First-principles data

Sn3PdIr2Y3 in No. 189
functional: r2SCAN meta-GGA
elastic shear modulus: 52 GPa
tensile modulus: 136 GPa